Computed values

| formula | symmetry | case | functional | remark | result |
|---|---|---|---|---|---|
| InGaZnO4 (amorphous, quench rate = 270 K/ps) | - | Ga atom (neighbours O at 1.77, 1.80, 1.87 and 1.88 Å; nearest metal In at 2.94 Å; 2.42 Å from the defect) at interstitial H (charge +1; as a hydroxyl; nearest metals Ga at 2.4 Å, Ga at 2.6 Å, In at 2.7 Å, In at 2.8 Å and Ga at 2.9 Å) | r2SCAN ΔSCF | not checked against measurements; a learned potential made the glass; without the cell's charged background, about 0.2 eV higher per unit of positive charge | core-level Ga 2p binding-energy shift (relative to its element's mean in the defect-free film) 0.37 eV |
| α-cristobalite SiO2(101) with 4.9 Si-CH3 per nm² and adsorbed BCl3 | - | coverage 0.61 per nm², intact | r2SCAN+rVV10 | - | shortest nonbonded distance from adsorbate Cl to surface H 3.03 Å; largest change in B-Cl bond length on adsorption 0.002 Å |
| Si3N4 | P63/m | β-Si3N4-type structure, in tension along [0001], other stresses relaxed | r²SCAN | - | transverse strain (perpendicular to the load and to [2-1-10], at 1% tensile strain) -0.2 %; transverse strain (perpendicular to the load and to [2-1-10], at 2.5% tensile strain) -0.4 %; transverse strain (perpendicular to the load and to [2-1-10], at 5% tensile strain) -0.9 %; transverse strain (perpendicular to the load and to [2-1-10], at 7.5% tensile strain) -1.4 %; transverse strain (perpendicular to the load and to [2-1-10], at 10% tensile strain) -1.8 %; transverse strain (perpendicular to the load and to [2-1-10], at 12.5% tensile strain) -2.3 % |
| monoclinic hafnium oxide | - | substitutional technetium impurity at the hafnium site, in its lowest form at each charge | DD-r2SCAN | not checked against measurements | transition level above valence band (0/-1) 4.44 eV; pressure coefficient of the transition level's height above the valence band (0/-1) 21 meV/GPa; pressure coefficient of the transition level's depth below the conduction band (0/-1) -13 meV/GPa |
| AlHF2(ads) → AlHF(ads) + F(ads) on RhAl(110) with mixed Al/Rh termination | - | - | harmonic transition-state theory on optB88-vdW//rev-vdW-DF2 | the same calculation in rev-vdW-DF2 missed its lab check on barriers; a bond is so stretched that an adsorbate may be little more than its pieces | log10 of the backward rate constant in s⁻¹ (300 °C, per site at unit coverages) 9.8 |
| diamond cubic silicon | Fd-3m | substitutional copper, charge +1, spin 1, about C3v symmetry, nucleus: Si with 4 Si at 2.35 to 2.36 Å, 3.85 Å from the atom with the most spin, mean of 6 alike | DD-PBE0 on HSE06 geometries | the ground state is unsure | net spin on the atom (in its Voronoi cell) 0.037 electrons |
| HCOO(ads) on PhEt/Ru(0001) (PhEt coverage 1.3 nm⁻²) | - | 1.59 nm² cell, PhEt: ethylbenzene | RPBE//rev-vdW-DF2 | the same calculation in rev-vdW-DF2 missed its lab check on clean surfaces | formation energy (against H2O(g), CH4(g) and H2(g)) 1.58 eV |
| reaction Ir(MeCp)(chd)* → Ir(MeCp)* + chd* on Ir(211) | - | chd: 1,3-cyclohexadiene | rev-vdW-DF2 | DFT didn't follow the whole path; an earlier saddle may be higher | Ir-C distance in the transition state (breaking bond) 2.98 Å; magnitude of the transition state's imaginary frequency (rigid slab) 75 cm-1; net Bader charge on the adsorbate in the transition state -0.26 e; zero-point correction to the forward barrier -0.02 eV |
| diffusion of subsurface H toward the Si-terminated CoSi2(111) surface | - | the most weakly bound atom of an adsorbed layer of 10.1 H atoms/nm² (5 per cell), with the others left on the surface, from its most stable site up to 2.58 Å deep to that on the surface, no tunneling | rev-vdW-DF2 + harmonic transition-state theory | not checked against measurements; the thin clean slab is slightly more stable with its upper planes slid; rough, as the saddle is mainly a motion of other atoms; the saddle leads to a state with another adatom moved | log10 of the rate constant in s⁻¹ (200 °C) 8.4; log10 of the rate constant in s⁻¹ (300 °C) 9.3; log10 of the rate constant in s⁻¹ (400 °C) 9.8 |
| cubic indium phosphide | F-43m | substitutional aluminum impurity at the indium site, neutral, 1e20 defects/cm³ | r2SCAN + T-matrix and Boltzmann transport | this method missed its lab check | mean phonon-defect scattering rate from the mass change alone (0.5 THz) 0.029 ns⁻¹; mean phonon-defect scattering rate from the mass change alone (1 THz) 0.52 ns⁻¹; mean phonon-defect scattering rate from the mass change alone (1.5 THz) 3.4 ns⁻¹; mean phonon-defect scattering rate from the mass change alone (2 THz) 16 ns⁻¹; mean phonon-defect scattering rate from the mass change alone (3 THz) 89 ns⁻¹ |
| N in an interstitial site of the (112) symmetric tilt grain boundary about [1-10] in C11b MoSi2 | - | one solute atom per 0.82 nm² | RPBE | not checked against measurements | Rice-Wang change in the work of separation per solute atom (negative if embrittling) (solute at its most stable site on either fracture surface) -1.99 eV |
| rock-salt LaTe | Fm-3m | r2SCAN structure | r2SCAN + spin-orbit coupling | without dispersion, so weakly bound layers or chains may lie too far apart | product ρλ of resistivity and mean free path (constant mean free path) 14.2 ×10⁻¹⁶ Ω m² |
| B(NH2)⁺ formation from gas-phase BCl(NH2) (e⁻ + BCl(NH2) → B(NH2)⁺ + Cl + 2e⁻) | - | - | PBE0-D3(BJ)//ωB97X-D3(BJ) | not checked against measurements | thermochemical threshold energy at 0 K 12.80 eV |
| gaseous GeCl3(NH2)⁺ | - | doublet, cation of: aminotrichlorogermane | ωB97X-D3(BJ) | - | highest Hirshfeld spin population on one Cl atom 0.04; Hirshfeld spin population on the amido ligand 0.92 |
| gas-phase ligand exchange Ir(MeCp)(chd) + Al(CH3)3 → Ir(CH3)(chd) + Al(MeCp)(CH3)2 | - | chd: 1,3-cyclohexadiene | ωB97M-V//ωB97X-D3(BJ) | not checked against measurements | transition-state enthalpy at 298 K (relative to the separated reactants, singlet path, step 1 of 2) 85.4 kJ/mol |
| bare Mo(110) | - | reaction MoCl5 → MoCl4* + Cl* at a full inhibitor layer of diethyl disulfide (bound by Et2S2 → 2 C2H5S*; 2.6 per nm²), 1.54 nm² cell, gas at 10 Pa | transition-state theory on optB88-vdW//r2SCAN+rVV10 | not checked against measurements; an upper limit; the adsorbed precursor is ionized, so this holds only at about one per cell; the inhibitors move aside, over an unknown barrier; with estimated vibrations | log10 of the net rate per site in s⁻¹, ignoring competing reactions (250 °C) 4.1; log10 of the net rate per site in s⁻¹, ignoring competing reactions (400 °C) 4.1; log10 of the net rate per site in s⁻¹, ignoring competing reactions (550 °C) 4.0 |
| amorphous indium gallium zinc oxide with an atomic ratio of In:Ga:Zn = 4:2:3 | - | hydroxyl's O at an O vacancy holding two H (charge +2) | HSE06 on r2SCAN geometries | such values missed their lab check; a learned potential made the glass | size of the quadrupole coupling C_Q of ¹⁷O (mean over 6 sites) 5.19 MHz; size of the quadrupole coupling C_Q of ¹⁷O (lowest of 6 sites) 2.51 MHz; size of the quadrupole coupling C_Q of ¹⁷O (highest of 6 sites) 6.71 MHz; scatter (1σ) of the size of the quadrupole coupling C_Q of ¹⁷O (over 6 sites) 1.58 MHz |